At the HSE06-D3(BJ) level, the band of the rock of NH2 bonded to Si (mixed with the motion of the slab's own bonds; 7 modes per cell) at the reacting site before the step N-H* + HfCl4 → N-HfCl3* + HCl on α-cristobalite SiO2(101) with 4.9 NH2 per nm² (1.6 nm² cell) (remark: such values missed their lab check in r2SCAN+rVV10; one of several forms of this termination) shows a harmonic wavenumber (intensity-weighted mean) of 925 cm-1.